Calculated properties

Calculations on a cluster of 6 Fe atoms on adsorbate-free Si(100) in the p(2×2) buckled-dimer reconstruction with r2SCAN+rVV10 (remark: this method missed its lab check; reactions weren't searched for, so a lower one may exist) yield an energy of the surface-bond-breaking configuration relative to the lowest-energy intact configuration of -0.02 eV.

Calculations on cluster of 2 Nb atoms on freestanding single-layer MoS2 with one S vacancy per 16 top-layer S sites with r2SCAN+rVV10 (remark: this method missed its lab check; reactions weren't searched for, so a lower one may exist) yield an energy of the surface-bond-breaking configuration relative to the lowest-energy intact configuration of -1.80 eV.